Ba2SnZn (P2_1/m, #11) by r2SCAN -> Ba 5d PDOS at E_F (states/eV/Ba atom) 0.17, Zn 3d PDOS at E_F (states/eV/Zn atom) 0.001, Sn 5s PDOS at E_F (states/eV/Sn atom) 0.007, Sn 5p PDOS at E_F (states/eV/Sn atom) 0.15
Ba4Br4Ir (C2/m, #12) by r²SCAN+rVV10 -> product of resistivity and electron mean free path along the least favourable axis 717 ×10⁻¹⁶ Ω m²
Cl8Na2PuSn (P2/m, #10) by r²SCAN+rVV10 -> electron effective mass along b 2.5 m_e, electron mass 3° off the [101] direction 2.9 m_e
Cu2In2S3Te (C2, #5) by r2SCAN -> energy separation ΔE to the next valence band 0.00 eV
Pb3Y5 (P6_3/mcm, #193) by r2SCAN -> calculated band gap with SOC 0.00 eV
CuHfNi2 (Pmmn, #59) by r2SCAN -> interband part of Im ε(ω) at a photon energy of 0.5 eV 32, interband part of Im ε(ω) at a photon energy of 0.75 eV 35, interband part of Im ε(ω) at a photon energy of 1 eV 31, interband part of Im ε(ω) at a photon energy of 1.25 eV 32, interband part of Im ε(ω) at a photon energy of 1.5 eV 24, interband part of Im ε(ω) at a photon energy of 2 eV 22
C15H9I2N (P-1) by r²SCAN+rVV10 -> NN C–H separation 1.08 Å, NN C–N separation 1.30 Å, C–C nearest-neighbor distance 1.37 Å, NN C–I separation 2.11 Å
Al4Pd2Y3 (C2/m, #12) by r2SCAN -> Re(ε) at 633 nm -6.7, imaginary part of the dielectric function at 633 nm 15
KNO2 (P21/c) by r2SCAN -> magnitude of C_Q(N) 5.93 MHz, N NQR frequency ν_NQR (highest line) 4.94 MHz
O6PaSbTl2 (Fm-3m, #225) by r2SCAN -> energy separation ΔE to the next valence band 0.42 eV
AlSiSr (P-6m2, #187) by r2SCAN -> electron occupation of the 3p subshell per aluminum atom 2.5, aluminum 3p band centre (filled states only, Fermi level at zero) -3.17 eV, electron occupation of the 3p subshell per silicon atom 3.5, silicon 3p band centre (filled states only, Fermi level at zero) -2.97 eV
CaCr2F10 (C2) by r²SCAN+U shifted to the HSE06 gap -> optical absorption edge at 1 μm⁻¹ (direct transitions only) 3.51 eV, calculated E_onset − E_g 0.04 eV, optical absorption edge at 10 μm⁻¹ (direct transitions only) 5.30 eV, α_dir(589 nm) 0.00 per μm, ideal solar conversion efficiency of a 0.5 micron thick PV cell without phonon-assisted absorption 0.5 %
Cu2Hf2Pd3 (C2/m, #12) by r2SCAN -> Re(ε) at 633 nm 5.6, imaginary part of the dielectric function at 633 nm 19
LaAuSnTe3 (P21/m) by r²SCAN+rVV10 -> NN Au–Te separation 2.83 Å, NN Sn–Te separation 3.03 Å, NN La–Te separation 3.26 Å
O6Sc2VZn (P1, #1) by r²SCAN+U -> ⟨V_Bader⟩(Zn) 9.5 Å3, ⟨V_Bader⟩(Sc) 8.4 Å3, ⟨V_Bader⟩(V) 7.0 Å3, ⟨V_Bader⟩(O) 12.7 Å3
C14H18Br2N2S2 (P-1, #2) by r²SCAN+rVV10 -> electron occupation of the 3p subshell per sulfur atom 3.7, occupied S 3p band centre relative to the VBM -3.95 eV, electron occupation of the 4p subshell per bromine atom 5.0, occupied Br 4p band centre relative to the VBM -3.15 eV